Simulation summary

triclinic K3Na2LiAsP17 (space group P1)
functional: HSE06
theoretical VBM–CBM gap: 2.2 eV